Calculated properties

Crystal	Space group	Case	Method	Result
L12 Pt3Ag	No. 221	(001) in-plane biaxial strain of +2.4%	WC	electronic density of states near the Fermi level (within about 0.2 eV) 0.935 states/eV per atom; ⟨v_F⟩ 4.100 10⁵ m/s
Sn2Pt2S4TeSe3	Cm	-	r2SCAN+D3(BJ)	calculated band gap 0.78 eV
PbSn4Te5	R-3m	-	vdW-DF2	V/N 37.6 Å3/atom
AuGaTe2	No. 122	under uniaxial strain of +1.2% in the [110] direction	r2SCAN0	strain energy per atom 0.876 meV per atom; uniaxial stress (tension positive) 0.800 GPa